Task: estimate the r2SCAN+rVV10 result for RbNdSiSe$_{4}$ in P2$_{1}$/m.
Answer: first-neighbor distance r(Si–Se) 2.24 Å, first-neighbor distance r(Nd–Se) 2.98 Å and first-neighbor distance r(Rb–Se) 3.40 Å

Task: estimate the r2SCAN result for RaSeO$_{3}$ in P2$_{1}$/m.
Answer: first-neighbor distance r(Se–O) 1.70 Å and first-neighbor distance r(Ra–O) 2.86 Å

Task: estimate the r2SCAN result for Ca2MgAg4Zn3 in P-4m2.
Answer: first-neighbor distance r(Ag–Zn) 2.55 Å, first-neighbor distance r(Mg–Ag) 2.72 Å and first-neighbor distance r(Ca–Zn) 3.24 Å

Task: estimate the r2SCAN+rVV10 result for BaBiAlS$_{4}$ in P2$_{1}$/m.
Answer: first-neighbor distance r(Al–S) 2.21 Å, first-neighbor distance r(Bi–S) 2.68 Å and first-neighbor distance r(Ba–S) 3.06 Å

Q: What does r2SCAN give for K$_{2}$ClF$_{6}$ in C2/m?
A: The first-neighbor distance r(Cl–F) is 1.79 Å and the first-neighbor distance r(K–F) is 2.67 Å.

Task: estimate the r2SCAN result for Zr$_{2}$Ti$_{3}$Nb$_{2}$ in C2/m.
Answer: first-neighbor distance r(Ti–Nb) 2.72 Å, smallest titanium–titanium separation d$_{min}$ 2.79 Å and first-neighbor distance r(Zr–Nb) 2.86 Å

Q: What does r2SCAN give for Pt$_{4}$Ga$_{3}$Ge in Pm?
A: The first-neighbor distance r(Pt–Ge) is 2.51 Å and the first-neighbor distance r(Pt–Ga) is 2.53 Å.

Q: What does r2SCAN give for Mg4NiBi in C2/c?
A: The first-neighbor distance r(Mg–Ni) is 2.55 Å and the first-neighbor distance r(Mg–Bi) is 3.03 Å.

Task: estimate the r2SCAN result for RbNa$_{2}$B$_{6}$O$_{10}$Br in Pnma.
Answer: first-neighbor distance r(B–O) 1.35 Å, first-neighbor distance r(Na–O) 2.29 Å, first-neighbor distance r(Rb–O) 3.00 Å and first-neighbor distance r(Na–Br) 3.09 Å

Task: estimate the r2SCAN result for Ca$_{2}$Pd$_{9}$Ga$_{3}$ in C2/c.
Answer: first-neighbor distance r(Pd–Ga) 2.48 Å and first-neighbor distance r(Ca–Pd) 2.96 Å

Task: estimate the r2SCAN result for Mg4RhAgAu2 in R-3m.
Answer: first-neighbor distance r(Mg–Au) 2.73 Å, first-neighbor distance r(Mg–Rh) 2.73 Å and first-neighbor distance r(Mg–Ag) 2.81 Å

Task: estimate the r2SCAN+rVV10 result for Ca$_{4}$PuTe$_{5}$ in I4/mmm.
Answer: first-neighbor distance r(Ca–Te) 3.17 Å and first-neighbor distance r(Pu–Te) 3.17 Å

Task: estimate the r2SCAN result for CaScIn$_{2}$ in Fm-3m.
Answer: first-neighbor distance r(Ca–In) 3.19 Å and first-neighbor distance r(Sc–In) 3.19 Å

Task: estimate the r2SCAN+U result for FeAu$_{2}$InO$_{6}$ in C2/c.
Answer: first-neighbor distance r(Au–O) 1.97 Å, first-neighbor distance r(Fe–O) 2.01 Å and first-neighbor distance r(In–O) 2.16 Å

Q: What does r2SCAN give for LaGa$_{2}$Sn$_{2}$ in Cmcm?
A: The smallest gallium–gallium separation d$_{min}$ is 2.64 Å, the first-neighbor distance r(Ga–Sn) is 2.96 Å, the first-neighbor distance r(La–Ga) is 3.21 Å and the smallest tin–tin separation d$_{min}$ is 3.34 Å.

Task: estimate the r2SCAN+rVV10 result for C$_{10}$H$_{11}$Br$_{3}$N$_{4}$NiO in P-1.
Answer: first-neighbor distance r(O–H) 0.98 Å, first-neighbor distance r(N–H) 1.04 Å, first-neighbor distance r(C–H) 1.08 Å, first-neighbor distance r(C–N) 1.28 Å, first-neighbor distance r(C–Br) 1.85 Å and first-neighbor distance r(Ni–N) 2.00 Å

Task: estimate the r2SCAN result for Cs$_{2}$PdIrO$_{6}$ in P-3m1.
Answer: first-neighbor distance r(Ir–O) 1.94 Å, first-neighbor distance r(Pd–O) 2.02 Å and first-neighbor distance r(Cs–O) 3.21 Å

Task: estimate the r2SCAN result for Li$_{3}$CuP$_{3}$ in C2/m.
Answer: smallest phosphorus–phosphorus separation d$_{min}$ 2.15 Å, first-neighbor distance r(Cu–P) 2.30 Å and first-neighbor distance r(Li–P) 2.56 Å

Q: What does r2SCAN give for TiTa$_{5}$Nb$_{4}$ in P4/mmm?
A: The first-neighbor distance r(Ta–Nb) is 2.84 Å and the first-neighbor distance r(Ti–Ta) is 2.87 Å.

Q: What does r2SCAN+rVV10 give for Fr2PaOCl5 in I4mm?
A: The first-neighbor distance r(Pa–O) is 1.84 Å, the first-neighbor distance r(Pa–Cl) is 2.64 Å and the first-neighbor distance r(Fr–Cl) is 3.71 Å.

Task: estimate the r2SCAN result for Sc3AuZn in Cmcm.
Answer: first-neighbor distance r(Sc–Zn) 2.86 Å and first-neighbor distance r(Sc–Au) 2.90 Å

Task: estimate the r2SCAN result for LaAgOS in Pcca.
Answer: first-neighbor distance r(La–O) 2.37 Å and first-neighbor distance r(Ag–S) 2.46 Å

Task: estimate the r2SCAN result for Eu$_{3}$IrO$_{7}$ in Cmcm.
Answer: first-neighbor distance r(Ir–O) 1.95 Å and first-neighbor distance r(Eu–O) 2.24 Å

Q: What does r2SCAN give for Y$_{2}$ZrPd$_{9}$ in P4/mmm?
A: The smallest palladium–palladium separation d$_{min}$ is 2.80 Å, the first-neighbor distance r(Zr–Pd) is 2.80 Å and the first-neighbor distance r(Y–Pd) is 2.87 Å.